Simulation summary

| formula | space group | system | functional | theoretical E$_{gap}$ [eV] | expt. |
|---|---|---|---|---|---|
| cubic Cs$_2$RbGaF$_6$ | No. 225 | - | evGW0@r²SCAN | 10.59 | - |
| trigonal Zr$_2$Mo | No. 164 | - | DFT (r2SCAN) | 0.00 | - |
| tetragonal AuIn$_3$As$_2$Te$_2$ | No. 115 | on the lattice of AgIn3As2Te2 | DFT (r2SCAN) | 0.00 | - |
| hexagonal PF$_5$ | No. 194 | - | revM11 | 15.62 | - |
| CsRbHgO2 | I4mm | - | TASK | 3.61 | - |
| SbH | Aem2 | - | HSE06+D3(BJ) | 0.00 | - |
| rhombohedral CdSnGe$_2$O$_6$ | No. 146 | - | DD-RSH-CAM | 3.25 | - |
| tetragonal K$_2$Na$_2$OSe | No. 99 | -1.6% biaxial strain in the (100) plane | DD-r²SCANH | 4.20 | - |
| orthorhombic Sc$_7$GaN$_8$ | No. 65 | - | r²SCAN+rVV10 | 0.65 | - |
| trigonal Mg$_3$ZnSi$_2$O$_8$ | No. 164 | - | DFT (r2SCAN) | 4.84 | - |
| AlB2-type MnB$_2$ | No. 191 | +3.38% shear strain between [0001] and [11-20] | hybrid DFT (HSE06) | 0.00 | unstrained MnB2 (P6/mmm): band gap 0 eV (a metal, no gap) |
| orthorhombic GaAlAsSb | No. 25 | -2.4% biaxial strain in the (001) plane, other dimensions held | rSCAN | 0.47 | - |